Within r²SCAN, monoclinic KGd(CO₃)₂ in C2/c (remark: the magnetic order is undecided) is found to have a magnetic moment per atom of 0.0 μB per atom.
β-CdP2 in P43212 was studied in r²SCAN, where its magnetic moment per atom equals 0.0 μB per atom.
Within r²SCAN+U+rVV10, rhombohedral TmBiTe₃ in R3̄m (remark: 4f moments left out) is found to have a magnetic moment per atom of 0.0 μB per atom.
Within r²SCANh, Cd7PbSi8As4P12 in P1 is found to have a magnetic moment per atom of 0.0 μB per atom.
Ba5Sb4 in Cmce was studied in r²SCAN+rVV10, where its magnetic moment per atom equals 0.0 μB per atom.
monoclinic NbVSi₄ in P2 was studied in r²SCAN, where its magnetic moment per atom equals 0.0 μB per atom.
Within r²SCAN+rVV10, tetragonal CaNd₂Te₄ in I4̄2d (remark: 4f moments left out) is found to have a magnetic moment per atom of 0.0 μB per atom.
monoclinic HoAg₁₆In₁₅Se₁₆S₁₆ in C2 was studied in HSEsol (remark: 4f moments left out), where its magnetic moment per atom equals 0.0 μB per atom.